DFT results

With DFT (r2SCAN), we obtain for an O atom (bonded to 3 In, 1 Ga and 1 Zn; 2.48 Å from the defect) at an O vacancy holding one H (charge +1; as H on metal; the missing O was bonded to 1 In, 1 Ga and 2 Zn; nearest metals Ga at 2.0 Å, Zn at 2.2 Å, Zn at 2.4 Å, In at 3.0 Å and Ga at 3.1 Å) in amorphous InGaZnO4 (remark: such values missed their lab check; a learned potential made the glass) a ¹⁷O quadrupole coupling constant (C_Q) of 2.29 MHz and an EFG tensor asymmetry of 0.31.
Calculations on an O atom (bonded to 2 Ga and 1 Zn; 3.51 Å from the defect) at interstitial H (charge -1; as a hydroxyl; nearest metals Ga at 2.3 Å, Zn at 2.5 Å, Ga at 2.8 Å, Zn at 2.8 Å and Ga at 2.9 Å) in amorphous InGaZnO_x (In/Ga/Zn molar ratio 1/3/2) with LAK on r2SCAN geometries (remark: such values missed their lab check; a learned potential made the glass; metals trap two of the electrons, and in HSE06 such forms are almost never as stable as charge +1) yield a ¹⁷O quadrupole coupling constant (C_Q) of 5.17 MHz.
Calculations on an O atom (bonded to 2 In, 1 Ga and 1 Zn; 3.36 Å from the defect) at an O vacancy (charge 0; the missing O was bonded to 1 In, 1 Ga and 1 Zn; nearest metals Ga at 1.4 Å, In at 1.8 Å, Zn at 2.0 Å, In at 3.6 Å and In at 3.8 Å) in amorphous InGaZnO_x (In/Ga/Zn molar ratio 2/1/1) with HSE06 on r2SCAN geometries (remark: such values missed their lab check; a learned potential made the glass) yield a ¹⁷O quadrupole coupling constant (C_Q) of 1.26 MHz.
Calculations on an O atom (bonded to 2 In, 1 Ga and 1 Zn at 1.87 to 2.45 Å) in amorphous InGaZnO_x (In/Ga/Zn molar ratio 3/1/2) (melt-quench model no. 7, without defects) with HSE06 on r2SCAN geometries (remark: such values missed their lab check; a learned potential made the glass) yield a ¹⁷O quadrupole coupling constant (C_Q) of -3.04 MHz.
With LAK on r2SCAN geometries, we obtain for an O atom (bonded to 3 In and 1 Zn; 2.50 Å from the defect) at an O vacancy holding two H (charge 0; as two H on metals; the missing O was bonded to 3 In and 1 Ga; nearest metals Ga at 1.9 Å, In at 2.3 Å, In at 2.3 Å, In at 2.4 Å and In at 3.5 Å) in amorphous In-Ga-Zn oxide (In:Ga:Zn = 5:1:3) (remark: such values missed their lab check; a learned potential made the glass) a ¹⁷O quadrupole coupling constant (C_Q) of 3.80 MHz.
Calculations on an O atom (bonded to 2 In and 2 Zn; to 2 In and 1 Zn without the defect; 2.57 Å from the defect) at interstitial H (charge -1; as H on metal; nearest metals In at 1.9 Å, Zn at 1.9 Å, Zn at 3.0 Å, In at 3.1 Å and In at 3.3 Å) in amorphous InGaZnO_x (In/Ga/Zn molar ratio 5/1/6) with LAK on r2SCAN geometries (remark: such values missed their lab check; a learned potential made the glass; usually not the lowest form at this charge) yield a ¹⁷O quadrupole coupling constant (C_Q) of 3.29 MHz.
Calculations on an O atom (neighbours Ga at 1.95 Å (which has 3 O), In at 2.23 Å (6 O), In at 2.23 Å (6 O), In at 2.37 Å (6 O); 2.6 Å from the defect) at an O vacancy (charge 0; the missing O was bonded to 1 In and 2 Ga; nearest metals Ga at 1.7 Å, Ga at 1.7 Å, In at 2.5 Å, In at 2.9 Å and Ga at 3.2 Å) in a-In-Ga-O (cation ratio In:Ga = 1:1) with HSE06 on r2SCAN geometries (remark: such values missed their lab check; a learned potential made the glass) yield a ¹⁷O quadrupole coupling constant (C_Q) of -4.54 MHz and an EFG tensor asymmetry of 0.40.
With LAK on r2SCAN geometries, we obtain for an O atom (bonded to 3 Ga at 1.82 to 2.32 Å) in a-In-Ga-O (cation ratio In:Ga = 1:5) (melt-quench model no. 2, without defects) (remark: such values missed their lab check; a learned potential made the glass) a ¹⁷O quadrupole coupling constant (C_Q) of 4.71 MHz.
Calculations on an O atom (bonded to 2 In and 2 Zn at 1.96 to 2.27 Å) in amorphous InGaZnO_x (In/Ga/Zn molar ratio 1/3/6) (melt-quench model no. 3, without defects) with LAK on r2SCAN geometries (remark: such values missed their lab check; a learned potential made the glass; the sign means little, as η is near 1) yield a ¹⁷O quadrupole coupling constant (C_Q) of 2.06 MHz.
Calculations on an O atom (bonded to 2 In and 1 Ga; to 3 In and 1 Ga without the defect; 3.11 Å from the defect) at interstitial H (charge -1; as a hydroxyl; nearest metals In at 2.6 Å, In at 2.8 Å, Ga at 2.9 Å, Ga at 3.0 Å and Ga at 3.4 Å) in a-In-Ga-O (cation ratio In:Ga = 1:2) with LAK on r2SCAN geometries (remark: such values missed their lab check; a learned potential made the glass; metals trap two of the electrons, and in HSE06 such forms are almost never as stable as charge +1; the sign means little, as η is near 1) yield a ¹⁷O quadrupole coupling constant (C_Q) of -3.48 MHz.
With HSE06 on r2SCAN geometries, we obtain for an O atom (bonded to 2 Ga and 1 Zn; 2.76 Å from the defect) at an O vacancy (charge +2; the missing O was bonded to 2 Ga and 1 Zn; nearest metals Zn at 2.6 Å, Ga at 2.9 Å, Ga at 3.0 Å, Ga at 3.1 Å and Ga at 3.2 Å) in amorphous Ga-Zn oxide (Ga:Zn = 2:1) (remark: such values missed their lab check; a learned potential made the glass) a ¹⁷O quadrupole coupling constant (C_Q) of -6.64 MHz.
Calculations on an O atom (bonded to 5 Zn at 1.90 to 2.29 Å) in a-In-Zn-O (cation ratio In:Zn = 1:5) (melt-quench model no. 2, without defects) with r2SCAN with semicore states (remark: such values missed their lab check; a learned potential made the glass) yield a ¹⁷O quadrupole coupling constant (C_Q) of 1.31 MHz.